Li₈SnSi (R3m, no. 160) by derived from the RPA on formation and cohesion (on r2SCAN's orbitals) -> E_form(RPA) normalised by the number of Li atoms -0.35 eV